Q: What does HSE06 hybrid DFT give for orthorhombic Ti$_{2}$MoC$_{3}$ (001) (Pnma) (13.7 Å film)?
A: The density of states within about 0.2 eV of the Fermi energy is 0.266 states/eV per atom.

Task: estimate the BEEF-vdW result for a chlorine dopant on a sulfur site (ClS) (site 1 of 2) in monoclinic MgCu$_{2}$SiS$_{3}$Se (Cm) (1 in 15).
Answer: net spin magnetic moment per cell 0.999 Bohr magnetons and maximum local spin moment 0.243 Bohr magnetons

Task: estimate the DFT (PBEsol) result for rhombohedral Co$_{2}$Cu$_{2}$Al (10$\bar{1}$1) (R$\bar{3}$m) (8.8 Å film).
Answer: density of states within about 0.2 eV of the Fermi energy 0.902 states/eV per atom and maximum local spin moment 1.408 Bohr magnetons

Q: What does DFT-LDA give for tetragonal HfTi$_{2}$ZrO (P4/mmm)?
A: The computed energy gap is 0.00 eV.